## ordered Zr<sub>0.5</sub>Ti<sub>0.5</sub>Si<sub>2</sub> [Amm2, No. 38], neutral Ti vacancy (VTi), 30-atom simulation cell
PBEsol results
mean outward shift of the defect site's first shell of neighbours: -0.091 Å
largest shift of a host atom: 0.154 Å

## SnO [Pmn2<sub>1</sub>, No. 31], 2D form, 1-layer
HSE06 results
ionization energy: 6.00 eV
measured: SnO (P4/nmm): ionisation energy = 4.65 eV (film, p-type, measured in air, photoelectron spectroscopy in air)

## ZnAl<sub>2</sub>Se<sub>4</sub> [C2, No. 5]
mBJ results
mean electron mass: 0.26 m_e

## Ba3Sr2Ta2Nb2O15 [P3m1]
vdW-DF results
remark: doubtful: it includes the strain energy of another functional's geometry
energy of formation: -3.23 eV/atom

## (0001)-oriented beta-Si<sub>3</sub>N<sub>4</sub> surface, slab thickness = 4.4 Å
HSE06@PBE results
ionization energy: 6.75 eV

## (010)-oriented OsSbSe surface [P2<sub>1</sub>/c, No. 14], slab thickness = 12.6 Å
PBEsol results
electron affinity: 4.58 eV

## (100)-oriented LaTeF surface [P4/nmm, No. 129], slab thickness = 8.5 Å
PBE+D3(BJ) results
remark: doubtful: it includes the strain energy of another functional's geometry
surface energy: 0.83 J/m2

## In<sub>2</sub>Al<sub>4</sub>P<sub>3</sub>As<sub>3</sub> [Cm, No. 8]
r2SCAN results
lattice constant a: 13.37 Å
lattice constant b: 4.042 Å
lattice constant c: 11.45 Å
β of the conventional cell: 115.3 °

## In<sub>3</sub>NAsSb [P3m1, No. 156], neutral In vacancy (VIn) (next to 1 As and 3 Sb), 24-atom simulation cell
r2SCAN results
density of states within about 0.4 eV of the Fermi level: 0.277 states/eV per atom

## K<sub>2</sub>SiF<sub>6</sub>, (110)-oriented slab, approximately 12 Å thick, with Br on the outermost F sites
HSE06 results
computed band gap: 2.77 eV

## ordered Sn<sub>0.25</sub>Ge<sub>0.75</sub> [P-4m2, No. 115]
PET-MAD-S 1.6 (machine-learned potential) results
energy of mixing from Ge and Sn in the Fd-3m structure: 40.53 meV/atom

## fluorite-type Al<sub>2</sub>Cu [Fm-3m, No. 225], neutral Al vacancy (VAl), 24-atom simulation cell
SCAN results
density of states within about 0.4 eV of the Fermi level: 0.323 states/eV per atom

## Be3CdS2Te2 [R3m], (11-20) surface, 5.9 Å film
PBE results
ionization energy: 5.56 eV

## TaWS<sub>2</sub>Se<sub>2</sub> [Cm, No. 8], 2D form, 2-layer
PBE+D3(BJ) results
remark: doubtful
work function: 5.75 eV

## wurtzite LiBr [P6<sub>3</sub>mc, No. 186]
r2SCAN results
lattice constant a: 4.141 Å
lattice constant c: 6.673 Å

## (10-10)-oriented 4H-SiC surface [P6<sub>3</sub>mc, No. 186], 5.4 Å thick hydrogen-passivated film
HSE06 results
computed smallest direct gap: 4.217 eV
measured: bulk SiC (cubic, F-43m): smallest direct gap = 6.0 eV (300 K)

## PdZrWS<sub>6</sub> [Cm, No. 8], 2D form, 1-layer
r2SCAN+rVV10 results
computed band gap: 0.00 eV

## MnTaO<sub>4</sub> [C2/m, No. 12]
PET-OMat-S (machine-learned potential) results
bulk modulus: 147 GPa

## Ba<sub>3</sub>Al<sub>3</sub>Si<sub>2</sub>Ge [R32, No. 155]
r2SCAN results
density: 4.096 g/cm³
mean distance to the nearest neighbour: 2.854 Å
lattice constant a: 7.480 Å
lattice constant c: 15.60 Å
mean distance from Ge to its 3 nearest neighbours: 2.517 Å
mean distance from Si to its 3 nearest neighbours: 2.482 Å

## (010)-oriented In<sub>2</sub>AlPAs<sub>2</sub> surface [Cm, No. 8], slab thickness = 8.4 Å
HSE06@PBE results
computed smallest direct gap: 1.867 eV

## (11-20)-oriented ordered Mg<sub>0.5</sub>Cd<sub>0.5</sub>Te surface [R3m, No. 160], slab thickness = 7.0 Å
PBE results
ionization energy: 5.49 eV

## CsAlO<sub>2</sub> [Fd-3m, No. 227], Al-site Sn (SnAl), substituted fraction x = 1/8
MS2 results
net spin moment of the cell: 1 μB
largest spin moment on one atom: 0.239 μB

## zinc-blende FeN [F-43m], Co substituting for Fe, 1 in 16
PBEsol results
remark: doubtful
lattice constant a: 4.177 Å
mean distance from the doped site to its 4 nearest neighbours: 1.842 Å
change in volume per atom: 0.111 %

## (11-20)-oriented ordered Cd<sub>0.5</sub>Zn<sub>0.5</sub>Se surface [R3m, No. 160], slab thickness = 10.3 Å
PET-OMAD-S (machine-learned potential) results
surface energy: 0.32 J/m2

## ScRu<sub>3</sub>C [Pm-3m, No. 221]
PBE results
lattice constant a: 4.076 Å
measured: a = 4.031 Å (filled Cu3Au type, slightly carbon-deficient ScRu3C1-x, in equilibrium with Ru and C)

## Ta2AsP [Amm2]
PBE results
remark: doubtful: it includes the strain energy of another functional's geometry
energy of mixing from TaAs and TaP in the P63/mmc structure: 6.787 meV/atom

## CuPt-ordered In<sub>0.5</sub>Ga<sub>0.5</sub>P [R3m, No. 160], neutral P vacancy (VP) (next to 1 Ga and 3 In), 28-atom host supercell, chemical potentials taken from the elemental phases
SevenNet-l3i5 (machine-learned potential) results
defect formation energy: 1.48 eV

## (11-20)-oriented ordered Sc<sub>0.5</sub>Al<sub>0.5</sub>N surface [R3m, No. 160], slab thickness = 11.5 Å
HSE06 results
electron affinity: 1.86 eV

## 3R-NbS<sub>2</sub>, 2D form, 1-layer
MACE-MPA-0 (machine-learned potential) results
remark: doubtful: it includes the strain energy of another functional's geometry
energy of formation: -1.02 eV/atom

## (100)-oriented TaAsP surface [C2/m, No. 12], slab thickness = 15.9 Å
r2SCAN results
work function: 4.84 eV

## AlN, N-site S (SN), substituted fraction x = 1/18
LDA results
computed widest gap near the Fermi level: 3.968 eV
computed gap between filled and empty levels: 0.000 eV
measured: undoped AlN (P63mc): band gap = 6.02 eV

## HfNbCN [R3m, No. 160]
PBEsol results
density of states within about 0.4 eV of the Fermi level: 0.317 states/eV per atom